Computed values

gas-phase dissociative electron attachment e⁻ + Ta(NtBu)(NEtMe) → Ta(NEtMe) + NtBu⁻ by r2SCAN-D4//ωB97X-D3(BJ) (remark: not checked against measurements) -> thermochemical onset at 0 K 5.50 eV
electron ionization of gaseous YO(OH) with neutral loss of YO to leave OH⁺ and 2 free electrons by B2GP-PLYP-D3(BJ)//ωB97X-D3(BJ) (remark: not checked against measurements) -> thermochemical onset at 0 K 17.47 eV
gas-phase dissociative electron attachment e⁻ + SiMe3(SMe) → SiMe3 + SMe⁻ by PBE0-D3(BJ)//ωB97X-D3(BJ) (remark: not checked against measurements) -> thermochemical onset at 0 K 2.04 eV
the gas-phase dissociative ionization e⁻ + AlCl(NH2) → Al(NH2) + Cl⁺ + 2 e⁻ by ωB97M-V//ωB97X-D3(BJ) (remark: not checked against measurements) -> thermochemical onset at 0 K 16.15 eV
gas-phase dissociative ionization e⁻ + TiCpF2 → TiCpF⁺ + F + 2 e⁻ by r2SCAN-D4//ωB97X-D3(BJ) (remark: not checked against measurements) -> thermochemical onset at 0 K 12.69 eV
electron ionization of gaseous Cr(PF3)2 with neutral loss of Cr(PF3) to leave PF3⁺ and 2 free electrons by B2GP-PLYP-D3(BJ)//ωB97X-D3(BJ) (remark: not checked against measurements; spin-contaminated) -> thermochemical onset at 0 K 11.49 eV
the gas-phase dissociative electron attachment e⁻ + Se(OH) → Se⁻ + OH by r2SCAN-D4//ωB97X-D3(BJ) (remark: not checked against measurements) -> thermochemical onset at 0 K 0.80 eV
gas-phase dissociative ionization e⁻ + HfCl3(SMe) → HfCl3⁺ + SMe + 2 e⁻ by PBE0-D3(BJ)//ωB97X-D3(BJ) (remark: not checked against measurements) -> thermochemical onset at 0 K 11.57 eV
dissociative (e, 2e) ionization of an isolated SnH2(NH2) molecule into free NH2 and the loosely bound complex SnH2⁺ by ωB97M-V//ωB97X-D3(BJ) (remark: not checked against measurements) -> thermochemical onset at 0 K 9.80 eV
gas-phase dissociative electron attachment e⁻ + GaMe(O2CH) → Ga(O2CH)⁻ (rearranged) + CH3 by r2SCAN-D4//ωB97X-D3(BJ) (remark: not checked against measurements) -> thermochemical onset at 0 K 0.85 eV
gas-phase dissociative ionization e⁻ + SiH(OEt)2 → SiH(OEt)⁺ + OEt + 2 e⁻ by CCSD(T)//ωB97X-D3(BJ) (remark: not checked against measurements; a structure keeps a stray imaginary mode) -> thermochemical onset at 0 K 11.67 eV
gas-phase dissociative ionization e⁻ + GaCl2(StBu) → GaCl(StBu)⁺ + Cl + 2 e⁻ by ωB97M-V//ωB97X-D3(BJ) (remark: not checked against measurements) -> thermochemical onset at 0 K 11.21 eV
electron-impact dissociative attachment of LuOCl gas forming LuO and Cl⁻ by ωB97M-V//ωB97X-D3(BJ) (remark: not checked against measurements) -> thermochemical onset at 0 K 0.97 eV
dissociative attachment process e + CFI3 → I + CFI2⁻ in the gas phase by CCSD(T)//ωB97X-D3(BJ) (remark: not checked against measurements) -> thermochemical onset at 0 K -0.72 eV
gas-phase dissociative ionization e⁻ + Zr(NMe2)(OH)2 → Zr(NMe2)(OH)⁺ + OH + 2 e⁻ by r2SCAN-D4//ωB97X-D3(BJ) (remark: not checked against measurements) -> thermochemical onset at 0 K 11.21 eV
gas-phase ion-pair formation e⁻ + GeF4(NHMe2) → GeF3(NHMe2)⁺ + F⁻ + e⁻ by r2SCAN-D4//ωB97X-D3(BJ) (remark: not checked against measurements) -> thermochemical onset at 0 K 8.55 eV